Simulation summary

PBE0-D3(BJ)//ωB97X-D3(BJ) run on gas-phase dissociative ionization e⁻ + InMe2(iPr-amd) → InMe(iPr-amd)⁺ + CH3 + 2 e⁻, iPr-amd: N,N'-diisopropylacetamidinato (remark: not checked against measurements) finished: thermochemical threshold energy at 0 K = 7.95 eV
PBEsol ΔSCF on r2SCAN+rVV10 geometries run on adsorbate-free Ir(111), C atom (bonded to H and 2 C, and to Ir of the surface; one of 3 alike) of intact adsorbed pyridine, at a coverage of 0.98/nm² (remark: not checked against measurements) finished: core-level C 1s binding-energy shift (relative to C bonded to H and 2 C in gaseous pyridine, a mean over 3 such atoms, after adding the adsorbate-free surface's work function) = -0.91 eV
r2SCAN+rVV10 on rev-vdW-DF2 geometries run on bare Al(111), ordered monolayer of the alkyne C6H10 (R-C≡CH → RCC* + ½ H2, R = butyl), 3.63 molecules per nm², 1 per cell (remark: this kind of calculation missed its lab check; such changes were mostly too negative; a thicker slab binds a little more weakly) finished: change in work function on coating = -1.22 eV
rev-vdW-DF2 run on SiH2I2 adsorbed on Si-terminated tetragonal MoSi2(112) precovered with 6.5 Br per nm², 1.24 nm² cell (remark: the surface itself rearranges; the layer has a lower arrangement that the search missed) finished: net Bader charge on the adsorbate = 0.02 e, work function change on adsorption = 0.10 eV, highest harmonic wavenumber of the adsorbate = 2201 cm-1
LAK on r2SCAN geometries run on amorphous In-Ga oxide (In:Ga = 1:2), O atom (bonded to 2 In and 2 Ga; to 1 In and 2 Ga without the defect; 3.36 Å from the defect) at interstitial H (charge +1; as a hydroxyl; nearest metals Ga at 2.5 Å, In at 2.6 Å, Ga at 2.7 Å, Ga at 2.8 Å and In at 3.2 Å) (remark: such values missed their lab check; a learned potential made the glass) finished: quadrupole coupling C_Q of ¹⁷O = -3.33 MHz
ωB97M-V/SMD//B3LYP-D4 run on the aqueous cleavage of the In-O bond of In(OH)2(H2O)-OGa(OH)2(H2O) (a cluster model of an oxide of In, Ga, Zn or Sn, such as IGZO or ITO) by H3PO4, 3 further explicit waters, etchant at 1 mol/L, a path on which the metal first binds the new group (remark: this method missed its lab check; the change with temperature is unreliable; the metal has fewer neighbors than in many solids, so may react far more easily than its film; the metal may hold too few waters; ωB97M-V's barriers on metals are below measured ones; forms with a further bridge, which can be much lower, were left out) finished: Gibbs energy barrier at 80 °C (largest rise from the reactants or any minimum reached first) = 44.5 kJ/mol, log10 of the Eyring rate per bond in s⁻¹ (80 °C, 1 mol/L of etchant) = 6.3, log10 of the Eyring rate per bond in s⁻¹ (160 °C, 1 mol/L of etchant) = 7.4
rev-vdW-DF2 run on Zr in place of one Nb atom 1.2 Å below the Si-terminated NbSi2(10-12) surface finished: height of Zr above the clean surface's top atoms = -0.97 Å, displacement of Zr from the lattice site = 0.22 Å, distance from Zr to the nearest Si = 2.68 Å, distance from Zr to the nearest Nb = 3.23 Å, Bader charge of Zr = 1.25 e, largest displacement of a host atom = 0.23 Å
r2SCAN with HSE06 band edges run on HfZrO4 (space group No. 4), Cr(i) center, alloy with an ordered atomic arrangement (remark: a lower state may be missing; less sure for a partly filled d or f shell; an unsure finite-size correction; the host's gap may be too narrow) finished: transition level above valence band (+5/+4) = 0.73 eV, transition level below conduction band (+5/+4) = 4.98 eV, transition level above valence band (+4/+3) = 1.10 eV, transition level below conduction band (+4/+3) = 4.61 eV
G0W0@ωB97X-D3(BJ)//ωB97X-D3(BJ) run on gaseous BCl2(NHMe), name: dichloro(methylamino)borane (remark: not checked against measurements) finished: binding energy of occupied level 12 (counted from the highest, with levels of like energy grouped) = 22.9 eV, binding energy of occupied level 13 (counted from the highest, with levels of like energy grouped) = 25.1 eV, binding energy of occupied level 14 (counted from the highest, with levels of like energy grouped) = 25.9 eV, binding energy of occupied level 15 (counted from the highest, with levels of like energy grouped) = 28.7 eV
r2SCAN+rVV10 run on β-Si3N4(0001) covered with NH2 (6.0 nm⁻²) and NH (6.0 nm⁻²), band of the scissor of NH2 bonded to Si (one mode per cell) at the reacting site after the step N-Hf(NH2)(NMe2)2* + NH3 → N-Hf(NH2)2(NMe2)* + HNMe2 (earlier: Hf(NMe2)4 binds at N-H and loses NMe2 as HNMe2, then NH3 replaces the grafted group's NMe2 with NH2, releasing HNMe2), supercell cross-section 1.5 nm² (remark: such values missed their lab check in r2SCAN+rVV10; the product may have lower forms) finished: harmonic wavenumber = 1546 cm-1, harmonic wavenumber with D in place of H = 1154 cm-1
r2SCAN+rVV10 with HSE06 band edges + a hydrogenic model with r2SCAN's band mass run on Ge4SeS3 (space group P-1), Li on Ge's site, an ordered alloy, on the 2i site with 3 S neighbours at a mean 2.44 Å, in the growth that favours it most, with chemical potentials relative to the elements of -2.18 eV for Li and 0 eV for Ge (remark: not checked against measurements) finished: formation energy with Fermi level at valence band top (charge 0) = 0.95 eV
r2SCAN with HSE06 band edges run on Al7BN8 (space group No. 8), Ni(B) center, ordered alloy, under the most favorable growth conditions for the defect, Δμ_Ni = 0 eV and Δμ_B = -1.72 eV relative to the elemental phases (remark: a lower state may be missing; the host itself is unstable; the chemical potentials are unsure; not converged with the cell's size; the defect may not keep this charge in a larger cell; an unsure finite-size correction; not checked against measurements) finished: formation energy with Fermi level at valence band top (charge +3) = 0.32 eV
r2SCAN+rVV10 run on amorphous SiBCN with 8% H (modelled as Si28B24N54C8H10), reaction B-N + HBr → B-Br + H-N of one molecule with one B-N bond, at one 1.46 Å bond picked for a low transition state, with the attacked B bonded to 2 N and 1 C, and the leaving N to 1 B and 2 Si at angles of 109° and 114° to the bond, in the product (remark: the glass is a bond-switching model; the molecule falls apart with no barrier; the attacked bond doesn't fully break) finished: distance from the attacked B to the leaving N = 1.63 Å, distance from the attacked B to the molecule's Br = 2.20 Å, distance from the molecule's Br to the transferred H = 2.57 Å, distance from the leaving N to the transferred H = 1.03 Å
transition-state theory on HSE06//r2SCAN+rVV10 run on a single Sn adatom on monolayer MoTe2 (remark: the same calculation in r2SCAN+rVV10 missed its lab check on barriers; functionals disagree on its spin; the prefactor is assumed, and may be tenfold off) finished: rate per path of hopping in the easiest direction (25 °C) = 1e+11 s⁻¹, rate per path of hopping in the easiest direction (100 °C) = 3e+11 s⁻¹
ωB97M-V/SMD//B3LYP-D4 run on the aqueous cleavage of the Si-O bond of Si(OSi(OH)3)F2-OSi(OH)3 (a cluster model of SiO2) by water (helped by H3PO4), 3 further explicit waters, etchant at 1 mol/L, associative path (remark: this method missed its lab check) finished: Gibbs energy barrier at 25 °C (largest rise from the reactants or any minimum reached first) = 52.5 kJ/mol, log10 of the Eyring rate per bond in s⁻¹ (25 °C, 1 mol/L of etchant) = 3.6, log10 of the second-order Eyring rate constant per bond in L mol⁻¹ s⁻¹ (25 °C, dilute limit) = 3.6
HSE06 on r2SCAN geometries run on amorphous ternary oxide containing indium and zinc in a mole ratio of 5 to 1, In atom (with a share of the trapped electrons; neighbours O at 2.13, 2.18, 2.29 and 2.38 Å; nearest metal In at 2.83 Å; 3.25 Å from the defect) at interstitial H (charge -1; as a hydroxyl; nearest metals In at 2.4 Å, Zn at 2.5 Å, In at 2.7 Å, In at 2.9 Å and In at 2.9 Å) (remark: such values missed their lab check, which had only other elements; a learned potential made the glass; it may ionize in a larger cell; metals trap two of the electrons, and in HSE06 such forms are almost never as stable as charge +1) finished: quadrupole coupling C_Q of ¹¹⁵In = -321 MHz, field-gradient asymmetry η = 0.83
LAK on r2SCAN geometries run on amorphous ternary oxide containing indium and zinc in a mole ratio of 1 to 1, O atom (neighbours Zn at 1.95 Å (which has 4 O), Zn at 1.96 Å (4 O), In at 2.10 Å (3 O), In at 2.51 Å (5 O); 2.86 Å from the defect) at an O vacancy (charge 0; the missing O was bonded to 1 In and 2 Zn; nearest metals In at 1.2 Å, Zn at 1.8 Å, Zn at 1.8 Å, In at 3.4 Å and Zn at 3.5 Å) (remark: such values missed their lab check; a learned potential made the glass; the sign means little, as η is near 1) finished: quadrupole coupling C_Q of ¹⁷O = -2.20 MHz, field-gradient asymmetry η = 0.98
HISS run on low quartz (SiO2), (F(O) + S(O)) complex, total magnetic moment 1 μB for q = 0 and 0 μB for q = -1, metastable configuration at q = -1 (remark: one charge is never the lowest (negative U); such values missed their lab check) finished: relaxation energy (charge 0, from the geometry of charge -1) = 2.82 eV, relaxation energy (charge -1, from the geometry of charge 0) = 1.78 eV
DFT-HSE06 run on interstitial O near the interface of SiO2 on Si0.5Ge0.5(001) strained to Si, 0.8 Å into the Si0.5Ge0.5 from interface 2, bonded to 2 Si at charge 0, bonded to 2 Si at charge -2 (remark: one site in one model; one charge is only metastable; the defect moves or rebonds away from this site; not converged with the cell's size; its depth differs with its charge; this method missed its lab check) finished: transition level above valence band of Si0.5Ge0.5 (0/-1) = 3.07 eV, transition level below conduction band of Si0.5Ge0.5 (0/-1) = -2.33 eV, transition level above valence band of amorphous SiO2 (0/-1) = 7.68 eV, transition level below conduction band of amorphous SiO2 (0/-1) = -0.21 eV, transition level above valence band of Si0.5Ge0.5 (0/-2) = 1.89 eV, transition level below conduction band of Si0.5Ge0.5 (0/-2) = -1.15 eV
HSE06 ΔSCF on r2SCAN+rVV10 geometries run on hydroxylated (-111) surface of monoclinic HfO2 (2.3 terminal OH/nm², 2.3 bridging OH/nm², 2.3 H2O/nm²), Xe atom (no bond to the surface) of reacted XeF2 (split into Xe (with no bond to the surface) and 2 × F (on Hf)), at a coverage of 0.76/nm² (remark: its lab check passed, but had no case like this; other products may be lower) finished: core-level Xe 3d5/2 binding energy (from the vacuum level of the adsorbate-free surface, calibrated to one measured line) = 675.57 eV
transition-state theory on r2SCAN+rVV10 run on a-Ta3N5, reaction Ta-N + CH3OH → Ta-OCH3 + H-N of one molecule with one Ta-N bond, one scissile bond of 1.98 Å selected for a low-lying transition state, with 5 N around the target Ta and 3 Ta around the leaving N, whose other bonds are at 95° and 159° to it (remark: not checked against measurements; a learned potential made the glass; other bonds change too; may be several orders of magnitude too high; the search is unsure in glasses with a metal; the attacked bond doesn't fully break; no tunnelling or back reaction) finished: log10 of the rate per bond in s⁻¹ (in equilibrium with the gas at 1 bar, 25 °C) = -14.9
rev-vdW-DF2 run on Rh(MeCp)(chd) adsorbed on Rh(100), chd: 1,3-cyclohexadiene (remark: an adsorbed state has a lower form, perhaps behind a barrier) finished: shortest bond from adsorbate C to surface Rh = 2.17 Å, longest Rh-C bond length within the adsorbate = 2.49 Å, longest C-C bond length within the adsorbate = 1.54 Å
RPBE//rev-vdW-DF2 run on the reaction Si2H6* → SiH3SiH2* + H* on Si-terminated IrSi(011) (axes b < a < c) precovered with 7.6 Si per nm², 1.57 nm² cell finished: reverse activation barrier from the separately adsorbed products = 1.24 eV, energy of the transition state relative to the gas-phase reactant = 0.50 eV
PBEsol + harmonic transition-state theory on rescaled r2SCAN geometries and vibrations run on PtAl2 (space group No. 225), B(i) diffusion, resting configuration: B substitutes for Pt and expels it, in 1 bar B2H6 + 1 bar H2, ideal dilute solution without compound formation (remark: not checked against measurements; the lowest interstitial has a host atom off its site, which may take a high barrier to reach; in the undisturbed crystal it would dissolve less, bind to vacancies much more strongly and perhaps move faster; reaching this path from the most stable site may cost more; beyond the dilute limit, so only a formal value) finished: log10 of the permeability in atoms/(m s) (800 °C) = 15.7
RPBE on r2SCAN geometries run on W (space group Im-3m), Sb migration by the vacancy mechanism, on W's site, paired with a vacancy of W (remark: not checked against measurements) finished: migration barrier (in all three dimensions) = 2.29 eV, top of the highest hop in which the guest moves (above the lowest guest-vacancy pair) = 0.39 eV, solute-vacancy binding energy (positive if they attract) = 0.98 eV
r2SCAN + one-dimensional multiphonon theory with HSE06 coupling run on Si, (Bi(Si) + Cl(i)) complex, μ_tot(q = +2) = 0 μB, μ_tot(q = +1) = 1 μB (remark: one charge is never the lowest (negative U); the pair isn't bound at some charges; such values missed their lab check badly, and real capture can be far faster) finished: direct multiphonon capture cross-section at 300 K (hole capture at charge +1) = 1e-17 cm²
r2SCAN+rVV10 run on isolated Mg adatom on the bare NiAl(110) surface, unreacted adsorbed state (remark: this method missed its lab check) finished: binding energy against the free atom (positive if bound) = 2.05 eV
ωB97M-V/SMD//B3LYP-D4 run on scission of the Si-O bond of Si(CH2CH2CF3)(CH3)2-OSiH3 by water with the help of H3PO4 in aqueous medium, with Si(CH2CH2CF3)(CH3)2-OSiH3 a cluster model of a silylated oxide or low-k film, 3 more waters included explicitly, 1 mol dm⁻³ etchant, proceeds directly with no adduct (remark: this method missed its lab check) finished: Gibbs energy of the reactant complex relative to the separated reactants (25 °C) = 22.5 kJ/mol, Gibbs energy of the transition state relative to the separated reactants (Si-O forms, Si-O breaks and 2 H transfers, 25 °C) = 102.1 kJ/mol, Gibbs energy of the product complex relative to the separated reactants (25 °C) = 34.7 kJ/mol
r2SCAN+rVV10 run on AlN(0001) surface with 3/4 of the topmost Al atoms terminated by NH2 and the remaining 1/4 by NH3, C atom (in CO2; bonded to 2 O, and to N of the surface) of reacted CO2 (turned into CH2NO2 (with NH2 from the slab, on Al)), at a coverage of 1.00/nm² (remark: the slab has an unscreened polarization field; other products may be lower) finished: shortest bond length C-O = 1.23 Å, longest bond length C-O = 1.32 Å, bond length C-N (to the surface) = 1.36 Å, height above the adsorbate-free surface's top heavy atom = 1.2 Å
r2SCAN+rVV10//rev-vdW-DF2 run on AlH(CH3) adsorbed on Al-terminated Al3Ta(110) precovered with 17.9 Ta per nm², 1.4 nm² cell (remark: the same calculation in rev-vdW-DF2 missed its lab check on clean surfaces; an adsorbed state may be short-lived) finished: formation energy (against Al(s) and CH4(g)) = -2.08 eV, change in adsorption energy from the clean surface (positive if weaker) = -2.09 eV
DD-r2SCAN run on diamond-cubic Ge (space group Fd-3m), B on Ge's site next to S on Ge's site, in its lowest form at each charge finished: relaxation volume (charge +1, Fermi level at the valence band top) = -13.2 Å³, relaxation volume (charge +1, Fermi level at the conduction band bottom) = -5.5 Å³, slope of the formation energy with tensile biaxial strain in the (001) plane (charge +1, Fermi level at the valence band top) = 79 meV/%, slope of the formation energy with tensile strain under uniaxial stress along [110] (charge +1, Fermi level at the valence band top, minimum over orientations) = 0 meV/%, slope of the formation energy with tensile strain under uniaxial stress along [110] (charge +1, Fermi level at the valence band top, maximum over orientations) = 78 meV/%
rev-vdW-DF2 run on atomic H adsorbed on Ni-terminated δ-Ni2Si(100) (axes b < a < c) precovered with 11.5 Si per nm², 1.05 nm² cell (remark: the surface itself rearranges; the layer rearranges into a higher form than its reference, and a lower one may exist) finished: net Bader charge on the adsorbate = -0.63 e, work function change on adsorption = 0.02 eV, highest harmonic wavenumber of the adsorbate = 2052 cm-1